Simulation summary

rhombohedral Mg$_{4}$Na$_{3}$RbF$_{12}$ (R32) / DFT-r2SCAN / volume: 11.9 Å³/atom
rhombohedral InScSi$_{2}$Te$_{6}$ (R3) / DFT-r2SCAN / volume: 32.7 Å³/atom